DFT results

When a surface Ru atom (bonded to 9 Ru, and to 2 C and W of the adsorbate; 0.1 Å above the adsorbate-free surface's top heavy atom) beside intact adsorbed W(CO)6 on adsorbate-free Ru(0001) (adsorption density 0.99 nm⁻²) is calculated with r2SCAN ΔSCF on r2SCAN+rVV10 geometries (remark: its lab check passed, but had no case like this; at best metastable, as a reacted form is lower), the core-level Ru 3d5/2 binding energy (from the Fermi level, calibrated to one measured line) is 279.77 eV, the core-level Ru 3d5/2 binding-energy shift (relative to the substrate's own line) is -0.22 eV, the initial-state part of the Ru 3d5/2 shift (relative to the substrate's own line) is -0.25 eV and the final-state (screening) part of the Ru 3d5/2 shift (relative to the substrate's own line) is 0.03 eV.
We ran PBEsol ΔSCF on r2SCAN+rVV10 geometries on a surface Ru atom (bonded to 6 Al and 4 Ru, and to 2 C of the adsorbate; 0.1 Å above the adsorbate-free surface's top heavy atom) beside intact adsorbed acetylacetone (enol) on clean RuAl(110) slab (adsorption density 1.00 nm⁻²) (remark: its lab check passed, but had no case like this; its calibration, in a metal, may not carry over) and found that its core-level Ru 3d5/2 binding energy (from the Fermi level, calibrated to one measured line) is 278.88 eV.